Calculated properties

HCOOH* → CHOH* + O* on Ru(10-15) with 1.2 chd per nm², 1.69 nm² cell, chd: 1,3-cyclohexadiene | rev-vdW-DF2 (remark: this method missed its lab check on clean surfaces' barriers; any barrier to entering the layer is left out) | energy of the transition state relative to the gas-phase reactant: -0.47 eV
the reaction MoCp2Cl2* → MoCp2Cl* + Cl* on Mo(110) precovered with 11.4 Si per nm², 1.75 nm² cell | rev-vdW-DF2 (remark: this method missed its lab check on clean surfaces' barriers) | energy of the transition state relative to the gas-phase reactant: -0.94 eV